Calculated properties

According to rev-vdW-DF2, solid Lu(phen)(acac)3 (molecular crystal, space group P21/c, 4 formula units per primitive cell, hypothetical packing copied from the Er analogue) has a mean r(Lu–O) of 2.269 angstrom, a mean r(Lu–N) of 2.483 angstrom, a shortest intermolecular oxygen–hydrogen contact distance of 2.23 angstrom, a shortest intermolecular carbon–hydrogen contact distance of 2.56 angstrom, an intermolecular d$_{min}$(H···H) of 2.23 angstrom and a shortest intermolecular lutetium–carbon contact distance of 4.05 angstrom.